Computed values

Calculations on silver replacing aluminum (Ag_Al) in InAl₇N₈ (indium aluminum nitride) (#8) (ordered compound, not a random alloy, Wyckoff site 2a, 4 × N at d_avg = 1.91 Å) with DD-RSH-CAM (remark: this charge state isn't settled) yield a minimum Ag–N interatomic distance in charge state +2 of 2.31 Å, an off-centre displacement of the Ag atom at charge +2 of 0.73 Å, a minimum Ag–N interatomic distance in charge state +1 of 2.19 Å, an off-centre displacement of the Ag atom at charge +1 of 0.02 Å, a minimum Ag–N interatomic distance in charge state 0 of 2.15 Å and an off-centre displacement of the Ag atom at charge 0 of 0.05 Å.
Calculations on Ru(0001) / 11-atomic-plane TiN(111) (rock salt, N termination) / Ru(0001), with hcp Ru (bottom layer first, near-coincidence cell with 9, 7 and 9 surface unit cells, strain no more than 1.6%, twist angles between neighbouring crystals' close-packed directions θ_1 = 19°, θ_2 = 19°) with PBEsol + Landauer transport (remark: the same calculation in r2SCAN missed its lab check on sharp joins of pure metals; an idealized interface) yield an area-normalized resistance of 2.03 fΩ m², an average reflection probability R of 77.5 % and a conductance per area from the Landauer formula of 0.3824 ×10¹⁵ S/m².